Simulation summary

Cu2CdGeSe3S (Cm, monoclinic) by HSE06 → calculated E_gap 1.02 eV
Cs8Cd8In7TiF48 (P-1, triclinic) by HSE06 → calculated E_gap 1.99 eV